Cs2Mg3S4 (space group Ibam)
functional: r²SCAN with spin–orbit coupling
VB spin splitting: 0.00 meV
coefficient α of the SOC-induced valence-band spin splitting: 0.00 eV Å
conduction-electron spin splitting: 0.00 meV
CB spin-splitting coefficient α: 0.00 eV Å

KHSiO3 (space group Cmce)
functional: r²SCAN with spin–orbit coupling
VB spin splitting: 0.00 meV
coefficient α of the SOC-induced valence-band spin splitting: 0.00 eV Å
conduction-electron spin splitting: 0.00 meV
CB spin-splitting coefficient α: 0.00 eV Å